Simulation summary

r²SCAN predicts that Ga4RhSrGe2 (P4/mmm) has a net magnetic moment μ of 0.00 Bohr magnetons per atom.

r²SCANh predicts that Ga7Ag8SbO16 (P1) has a net magnetic moment μ of 0.00 Bohr magnetons per atom.